* a bilayer of GaSe-type In2SSe (Se-In-In-S from the bottom) on GaSe-type In2SSe (S-In-In-Se from the bottom) in AbbA CbbC stacking, sites lettered from the bottom, anions in capitals: optB86b-vdW (remark: not checked against measurements) calculated band gap 1.12 eV
* w-ZnO with 4.17% Ce and 4.17% compensating vacancies on the cation sublattice, fully relaxed, single Zn44Ce2O48 SQS: HSE06 on r²SCAN+rVV10 geometries (remark: this method missed its lab check) calculated band gap (counting any defect levels) 2.72 eV